Task: estimate the LAK result for Sr4Mg4GaSn3 (space group Pm) (remark: doubtful: it includes the strain energy of another functional's geometry).
Answer: formation energy from the elements -0.47 eV atom⁻¹

Task: estimate the r2SCAN meta-GGA result for BaScAu (space group P4/nmm).
Answer: formation energy from the elements -0.56 eV atom⁻¹